YPd₃B [P4mm] by r2SCAN → wavelength at the reflectance minimum 520 nm, reflectivity at the dip 54 %
Ca₃Ir₄Si₄ [I4̄3m] by r2SCAN → wavelength at the reflectance minimum 420 nm, reflectivity at the dip 31 %
Ta₂V₃Ge [R3̄m] by r2SCAN → wavelength at the reflectance minimum 700 nm, reflectivity at the dip 55 %
Zr₅Sn [Cmmm] by r2SCAN → wavelength at the reflectance minimum 610 nm, reflectivity at the dip 50 %
MnPt₃ [P6₃/mmc] by r2SCAN → wavelength at the reflectance minimum 420 nm, reflectivity at the dip 53 %
CaPd₄SnP₂ [P4/mmm] by r2SCAN → wavelength at the reflectance minimum 450 nm, reflectivity at the dip 32 %
LaNi5P2 [Immm] by r2SCAN → wavelength at the reflectance minimum 420 nm, reflectivity at the dip 39 %
Hf₄Ni₁₅Sn [P4/mmm] by r2SCAN → wavelength at the reflectance minimum 460 nm, reflectivity at the dip 55 %
K₂Tl₂Te₂Se [C2/m] by r²SCAN+rVV10 → wavelength at the reflectance minimum 500 nm, reflectivity at the dip 21 %
Ti2Zn [Cmcm] by r2SCAN → wavelength at the reflectance minimum 400 nm, reflectivity at the dip 45 %
NiAs-type CrSb [P63/mmc] by r2SCAN → wavelength at the reflectance minimum 440 nm, reflectivity at the dip 47 %
Hf3TiAs4 [P3m1] by r2SCAN → wavelength at the reflectance minimum 430 nm, reflectivity at the dip 39 %
Ca₂HfZrP₄ [P2/m] by r2SCAN → wavelength at the reflectance minimum 420 nm, reflectivity at the dip 26 %
YZr₂Ni₉ [P4/mmm] by r2SCAN → wavelength at the reflectance minimum 480 nm, reflectivity at the dip 59 %
Y4CPS2 [P2/m] by r2SCAN → wavelength at the reflectance minimum 410 nm, reflectivity at the dip 23 %
Ca₂RuGe₂ [C2/m] by r2SCAN → wavelength at the reflectance minimum 540 nm, reflectivity at the dip 42 %
CaScAu₂Ga₂ [P3̄m1] by r2SCAN → wavelength at the reflectance minimum 440 nm, reflectivity at the dip 42 %
Ce3MnBi5 [P63/mcm] by r²SCAN+rVV10 → wavelength at the reflectance minimum 440 nm, reflectivity at the dip 48 %
V₆WRh [Cmmm] by r2SCAN → wavelength at the reflectance minimum 440 nm, reflectivity at the dip 56 %
Sc3Ni2Al [Fd-3m] by r2SCAN → wavelength at the reflectance minimum 440 nm, reflectivity at the dip 49 %
Sb₂Se [Cmm2] by r²SCAN+rVV10 → wavelength at the reflectance minimum 690 nm, reflectivity at the dip 59 %
Mn2MoGa [P4/mmm] by r2SCAN → wavelength at the reflectance minimum 660 nm, reflectivity at the dip 45 %
TiIr₆Zn₅ [Cmmm] by r2SCAN → wavelength at the reflectance minimum 650 nm, reflectivity at the dip 45 %
LaPd₅P [P4/mmm] by r2SCAN → wavelength at the reflectance minimum 690 nm, reflectivity at the dip 49 %
BaTa₄O₆ [P4/mmm] by r2SCAN → wavelength at the reflectance minimum 400 nm, reflectivity at the dip 28 %
Sc₂ZnC [P6₃/mmc] by r2SCAN → wavelength at the reflectance minimum 740 nm, reflectivity at the dip 40 %
Ba₂Zn₃In [Fmmm] by r2SCAN → wavelength at the reflectance minimum 500 nm, reflectivity at the dip 31 %
LaAu2Sb [Pmmn] by r2SCAN → wavelength at the reflectance minimum 450 nm, reflectivity at the dip 44 %
Ti₂NbV [F4̄3m] by r2SCAN → wavelength at the reflectance minimum 560 nm, reflectivity at the dip 47 %
Ca₃Rh₄In₄ [I4̄3m] by r2SCAN → wavelength at the reflectance minimum 550 nm, reflectivity at the dip 44 %
Sr2Pd3AgSb4 [P-4m2] by r2SCAN → wavelength at the reflectance minimum 490 nm, reflectivity at the dip 21 %
Tb₄CoCd [F4̄3m] by r2SCAN → wavelength at the reflectance minimum 620 nm, reflectivity at the dip 52 %